ZrFe2Si (Fm-3m), neutral Zr-site vacancy (VZr), 32-atom supercell, referenced to the pure elements
functional: OFR2
remark: doubtful: it includes the strain energy of another functional's geometry
formation enthalpy: 4.57 eV

In2GaAl3Sb6 (P3m1), neutral In-site vacancy (VIn) (site 1 of 2), 36-atom supercell, referenced to the pure elements
functional: DFT (r2SCAN)
remark: doubtful
formation enthalpy: 2.34 eV

BaIr2 (P4332), Cu substituting for Ir, 1 in 16
functional: r2SCAN+SOC
DOS near EF (about ±0.4 eV): 0.580 states/eV per atom

MgZn6Te7 (R3m)
functional: ωB97X
calculated largest gap near EF: 6.517 eV
calculated HOMO-LUMO gap: 6.517 eV

Sc4GeTeSe2 (P2/m), neutral Se-site vacancy (VSe) (site 2 of 2), 32-atom supercell, referenced to the pure elements
functional: PET-OMat-S (machine-learned potential)
formation enthalpy: 3.95 eV

Al4B2As3Sb3 (Cm), Bi incorporated on the Sb sublattice (BiSb) (site 2 of 3), 1 of 9 replaced
functional: PBEsol+D3(BJ)
calculated largest gap near EF: 0.259 eV
calculated HOMO-LUMO gap: 0.259 eV

Sc5RhIn4 (P4/mmm)
functional: DFT (PBEsol)
second-order elastic constant C44: 59.96 GPa
maximum local spin moment: 0.348 Bohr magnetons
Hill-averaged Poisson ratio: 0.281
vL (polycrystal): 4.652 km s⁻¹
speed of sound (shear waves, polycrystal): 2.566 km s⁻¹
Debye temperature ΘD from the average sound velocity: 310.7 K

Ca6AuZn5 (Cmmm)
functional: PET-OMat-S (machine-learned potential)
mean atomic volume: 24.9 Å^3/atom

BaV3O8 (P21/m), Cl incorporated on the O sublattice (Cl_O) (site 6 of 6), dopant: Cl, 6.25%
functional: DFT (r2SCAN)
net μ_spin per cell: 3 Bohr magnetons
maximum local spin moment: 0.763 Bohr magnetons

La2Pt2SiGe3 (Amm2)
functional: DFT (r2SCAN)
speed of sound (shear waves, polycrystal): 2.343 km s⁻¹
Debye temperature ΘD from the average sound velocity: 283.2 K

BaTi2Nb2O6 (P4/mmm)
functional: HSEsol
calculated HOMO-LUMO gap: 0.059 eV

Mg2SnZnO4 (Pm), neutral Sn on the Mg site (SnMg) (site 1 of 2), 32-atom host supercell
functional: hybrid DFT (HSE06)
avg. 1NN radial relaxation around the defect (+ outward, − inward): 0.233 angstrom
maximum atomic displacement in the host lattice: 0.359 angstrom